compound; space group; system; functional; result; experimental value
NiSi4TiZr2; Pm; -; PBEsol; "lattice parameter a 5.058 Å; lattice constant b 3.671 Å; lattice constant c 6.827 Å; ∠(a, c) of the conventional cell 100.3 deg"; -
MgSiO3 (magnesium metasilicate); P-1; Cu_Mg, 1 in 6; PBE; "lattice parameter a 2.900 Å; lattice constant b 5.587 Å; lattice constant c 6.768 Å; average distance from the impurity site to the 6 nearest atoms 2.144 Å; relative change in volume per atom 2.311 %"; -
AlCHfNb; P-6m2; Zr_Nb (site 1 of 2), 8.33% Zr; PBE; "lattice parameter a 3.189 Å; lattice constant c 28.51 Å; average distance from the impurity site to the 3 nearest atoms 2.289 Å; relative change in volume per atom 0.757 %"; -
MoS3SeTa; P3m1; -; PBE+D3(BJ); "lattice parameter a 3.259 Å; lattice constant c 12.14 Å"; -
CoNiW2; Pmmm; -; PBEsol; "lattice parameter a 2.637 Å; lattice constant b 3.697 Å; lattice constant c 5.274 Å; density ρ 15.67 g/cc; mean distance to the closest neighbouring atom 2.618 Å; shortest interatomic distance 2.610 Å"; -
Cl6CoIr; C2; -; rev-vdW-DF2; "lattice parameter a 5.885 Å; lattice constant b 10.20 Å; lattice constant c 5.895 Å; density ρ 4.587 g/cc; mean distance to the closest neighbouring atom 2.269 Å; ∠(a, c) of the conventional cell 108.4 deg"; -
Cu2ZnGeSe4 (copper zinc germanium selenide); I-4; Mn_Cu (site 1 of 2), 10% Mn; LDA; "lattice parameter a 5.520 Å; lattice constant c 10.97 Å; average distance from the impurity site to the 4 nearest atoms 2.398 Å; relative change in volume per atom 0.940 %"; -
Hg3Zn3S4Se2; P3m1; Br substituting for Se (next to 4 Hg), 1 in 6; PBEsol; "lattice parameter a 4.007 Å; lattice constant c 20.32 Å; average distance from the impurity site to the 4 nearest atoms 2.919 Å; relative change in volume per atom 1.208 %"; -
C2GeSi2Sn; Cm; Ga_Si, 1 in 10; PBEsol; "lattice parameter a 5.917 Å; lattice constant b 11.26 Å; lattice constant c 3.139 Å; average distance from the impurity site to the 3 nearest atoms 2.005 Å; relative change in volume per atom 0.460 %"; -
moissanite-6H (silicon carbide); -; -; r2SCAN; "lattice parameter a 3.078 Å; lattice constant c 15.10 Å"; a = 3.08, c = 15.1 Å (α, 298 K)
Ag3Sn2Zr3; P4mm; Al_Sn (next to 8 Ag and 4 Zr), 25% Al; LDA; "lattice parameter a 4.399 Å; lattice constant c 7.838 Å; average distance from the impurity site to the 12 nearest atoms 2.932 Å; relative change in volume per atom -1.806 %"; -
AgCuZn2; P4/mmm; -; PBE; "lattice parameter a 3.014 Å; lattice constant c 6.431 Å; density ρ 8.588 g/cc; mean distance to the closest neighbouring atom 2.621 Å; shortest interatomic distance 2.569 Å"; -